DFT results

When the aqueous-phase attack of the OH⁻ ion that cleaves the Si–N bond of SiF3-N(SiH3)2 (a cluster representing silicon nitride) (2 added explicit waters, c(etchant) = 1 mol/L, along the associative path) is calculated with LC-ωPBE-D3(BJ)/SMD//B3LYP-D4 (remark: this method missed its lab check), the reactant-complex free energy at 25 °C, referenced to the free reactants is 37.3 kJ mol⁻¹, the Gibbs free energy change for forming the intermediate adduct from the separated reactants at 25 °C is -86.3 kJ mol⁻¹, the relative Gibbs energy of TS2 at 25 °C (Si-N cleavage and 2 H transfers, separated reactants set to zero) is -11.3 kJ mol⁻¹ and the Gibbs energy ΔG of the post-reactive complex relative to the reactants at infinite separation (25 °C) is -103.2 kJ mol⁻¹. When the aqueous oxidation of the Si-Ge bond of SiH(GeH3)(OH)-GeH3 (a cluster model of SiGe) by H2SO5 (3 further explicit waters, etchant at 1 mol/L, its parts already together, multistep oxidation) is calculated with r2SCAN-D4/SMD//B3LYP-D4 (remark: this method missed its lab check), the reactant-complex free energy at 25 °C, referenced to the free reactants is 13.4 kJ mol⁻¹, the G(TS1) − G(separated reactants) for Si–O bond formation with H transfer at 25 °C is 67.4 kJ mol⁻¹, the free-energy difference at 25 °C (first intermediate, an adduct, minus separated reactants) is 57.3 kJ mol⁻¹, the Gibbs free energy of the second transition state (H transfer) relative to the separated reactants at 25 °C is 56.3 kJ mol⁻¹, the relative free energy at 25 °C of the adduct formed as the second intermediate, with the sum of the isolated reactants set to zero is 43.4 kJ mol⁻¹ and the Gibbs energy of the third transition state relative to the separated reactants (Si-O forms, Ge-O forms, Si-Ge breaks, O-O breaks and H transfer, 25 °C) is 48.7 kJ/mol.